At the GGA-PBEsol level, the (11-20) surface of hexagonal GeMnPt (space group P-6m2) (d_slab = 4.2 Å) shows a surface energy γ of 1.4 J/m2. At the HSE06+D3(BJ) level, a 2D form of orthorhombic InSbTe3 (space group Pnma) (3 ML) shows a theoretical band gap E_g of 0.9 eV. According to N12, Cu substituting for Hf in Hf2Si (space group I4/mcm) (25% Cu) has a N(E) within ~0.4 eV of E_F of 0.692 states/eV per atom. According to r²SCAN, monoclinic Ca2GeNi2 (space group C2/c) has a volume of 19 Å3/atom. According to r²SCAN, the (001) surface of BaAgI3 (space group C2/m) (10.2 Å film) has an E_vac − E_CBM of 2.5 eV. According to r²SCAN, the (110) surface of tetragonal FeHf2PtSb2 (space group I-42d) (d_slab = 10.9 Å) has a surface energy γ of 1.8 J/m2. According to r²SCAN, the (110) surface of tetragonal Co2Fe2Ni (space group I4mm) (d_slab = 5.2 Å) has an electron work function of 4.5 eV. At the MACE-MPA-0 (machine-learned potential) level, Ba substituting for Sr in SrPdZnGa (space group R3m) (1 in 8) shows a ΔE_sub of 0.1 eV. At the GGA-PBEsol level, the (010) surface of SnZnO2 (space group Pm) (8.5 Å film) shows a VBM depth below vacuum of 4.6 eV. At the HSE level, the (11-20) surface of trigonal CoCuIrRh (space group P3m1) (d_slab = 5.3 Å) shows a magnetization M of 1.0 μB/atom. At the N12 level, Zr substituting for Ti in TiPd2 (space group I4/mmm) (1 in 9) shows a N(E) within ~0.4 eV of E_F of 0.661 states/eV per atom. At the PET-OMat-S (machine-learned potential) level, the (101) surface of tetragonal Al3Co2Zn (space group P4/mmm) (d_slab = 8.2 Å) shows a surface energy γ of 1.8 J/m2.